Calculated properties

[harmonic transition-state theory on RPBE//rev-vdW-DF2] reaction HI* → H* + I* on Ru(0001) precovered with 1.3 PhEt per nm², 1.59 nm² cell, PhEt: ethylbenzene: log10 of the forward rate constant in s⁻¹ at 200 °C = 10.6, log10 of the forward rate constant in s⁻¹ at 300 °C = 11.0, log10 of the forward rate constant in s⁻¹ at 400 °C = 11.3, log10(k_rev/s⁻¹) at 300 °C, per site at unit coverages = -7.3
[harmonic transition-state theory on optB88-vdW//rev-vdW-DF2] reaction of adsorbed cyclo[C(CH2CH3)(O)CHCHCHCH] with adsorbed O to adsorbed cyclo[C(CH2CH3)(O)CHCCHCH] and OH on Ir(100) (remark: the same calculation in rev-vdW-DF2 missed its lab check on barriers; the barrier may be too low, as DFT didn't follow the whole path): log10 of the site-normalized forward rate constant in s⁻¹ at unit coverages, 200 °C = -0.3, log10 of the site-normalized forward rate constant in s⁻¹ at unit coverages, 300 °C = 2.0, log10 of the site-normalized forward rate constant in s⁻¹ at unit coverages, 400 °C = 3.6, log10(k_rev/s⁻¹) at 300 °C, per site at unit coverages = 4.8
[harmonic transition-state theory on rev-vdW-DF2] reaction Rh(EtCp)(chd)* → Rh(cyclo[C(CHCH3)CHCHCHCH])(chd)* + H* on Rh(111) precovered with 1.3 (EtCp) per nm², 1.57 nm² cell, chd: 1,3-cyclohexadiene (remark: this method missed its lab check on clean surfaces' barriers; may be too fast, as any rise to the separated fragments isn't counted): log10 of the forward rate constant in s⁻¹ at 200 °C = 9.9, log10 of the forward rate constant in s⁻¹ at 300 °C = 10.4, log10 of the forward rate constant in s⁻¹ at 400 °C = 10.8
[harmonic transition-state theory on RPBE//rev-vdW-DF2] elementary step CH3CH(CH3)OH* → CH3C(CH3)OH* + H* on F-covered Mo(110) with 10.7 preadsorbed F atoms per nm², surface cell area 1.12 nm² (remark: the layer has a lower arrangement that the search missed; the barrier may be too high, as the path starts above the reactants' lowest state; the barrier may be too low, as DFT didn't follow the whole path; may be too fast, as any rise to the separated fragments isn't counted): log10 of the forward rate constant in s⁻¹ at 200 °C = -3.1, log10 of the forward rate constant in s⁻¹ at 300 °C = -0.2, log10 of the forward rate constant in s⁻¹ at 400 °C = 1.8